Task: estimate the r2SCAN+rVV10 result for antipolar orthorhombic (Pbca) HfO2 doped with 3.12 cat.% Ba, charge-compensated by oxygen vacancies on 1.56% of the O sites (in-plane lattice fixed to the polar phase's (001) plane at -1% biaxial strain, most stable orientation of this phase, one Hf31BaO63 special quasirandom structure) (remark: not checked against measurements).
Answer: short lattice constant of the pseudocubic cell 4.969 angstrom, intermediate edge length of the pseudocubic cell 5.103 angstrom and longest cell edge in the pseudocubic setting 5.200 angstrom

Task: estimate the transition-state theory on ωB97M-V//PBE0-D3(BJ) with Lindemann falloff result for the gas-phase reaction Al(CH2CHCH2)I2 → AlHI2 + CH2CCH2 (remark: this method missed its lab check on main-group rates).
Answer: log10 of the rate coefficient in s⁻¹ at 300 °C with N2 as bath gas at 100 Pa -4.1